formula & symmetry & functional & E_form [eV/atom] \\
\hline
Cu₃MgGe₄O₁₂ & #51 & r2SCAN+U & -1.68 \\